We ran HSE06 hybrid DFT on CuInTe2 (I-42d) and found that its lattice constant a is 6.245 Å, its unit-cell parameter c is 12.53 Å, its density is 5.892 g/cm3, its nearest-neighbor distance averaged over all atoms is 2.661 Å, its shortest bond length from Cu to its first coordination sphere is 2.610 Å and its largest Cu–ligand distance in the first coordination shell is 2.610 Å. In the lab, it shows a = 6.179, c = 12.365 Å (chalcopyrite, 298 K) and a density of 6.1 g/cm³ (chalcopyrite).